{"compound": "tantalum rhenium telluride Ta4ReTe10", "space_group": "Cm, no. 8", "system": "+2% biaxial strain parallel to (001), zero out-of-plane strain", "method": "rVV10", "density of states within about 0.4 eV of the Fermi level [states/eV per atom]": 0.559, "energy relative to the unstrained cell [meV/atom]": 7.003, "mean in-plane stress, positive in tension [GPa]": 1.938}
{"compound": "CsPo", "space_group": "Pbam", "system": "+3% biaxial strain in the (001) plane", "method": "optB88-vdW", "hole mass (harmonic mean over directions) [m_e]": 0.632}
{"compound": "BaGe4O9 (barium tetragermanate)", "space_group": "P321, no. 150", "system": "+0.8% equibiaxial strain in (11-20)", "method": "r2SCAN+rVV10", "calculated smallest direct gap [eV]": 4.002}
{"compound": "FeCuSi", "space_group": "P63/mmc", "method": "GGA-PBEsol", "remark": "not the ground state", "formation energy [eV/atom]": -0.16}
{"compound": "Ru2NiAl intermetallic", "space_group": "Fm-3m, no. 225", "system": "+1% biaxial strain parallel to (001), zero out-of-plane strain", "method": "r²SCAN", "density of states within about 0.2 eV of the Fermi level [states/eV per atom]": 1.120, "mean Fermi velocity [10⁵ m/s]": 2.745, "energy relative to the unstrained cell [meV/atom]": 3.860, "mean in-plane stress, positive in tension [GPa]": 5.031}
{"compound": "AgLi2AsI6", "space_group": "R-3, no. 148", "method": "GGA-PBEsol", "mean electron effective mass [m_e]": 0.44}
{"compound": "HgGdAsO", "space_group": "P4/nmm, no. 129", "method": "v2-sregTM", "net magnetic moment [μB/atom]": 1.75}
{"compound": "Sr6SiGeO2", "space_group": "P4/mmm", "method": "SevenNet-l3i5 (machine-learned potential)", "remark": "without LO-TO splitting", "highest zone-center phonon frequency [cm-1]": 290}